Calculated properties

Q: What does DFT (r2SCAN) give for Pr6Si4S17 (P-1, no. 2)?
A: The electron effective mass at 13° from the normal to the ab plane is 3.0 m_0, the electron effective mass at 17° from [1−10] is 4.8 m_0 and the electron effective mass at 11° from [110] is 10 m_0.

Task: estimate the r2SCAN+rVV10 result for Ga2PbBr8 (C2/m, no. 12).
Answer: electron effective mass m* along a direction tilted 3° from the reciprocal axis a* 0.51 m_0, electron effective mass along [010] 0.79 m_0 and electron effective mass along a direction 3° from [001] 2.3 m_0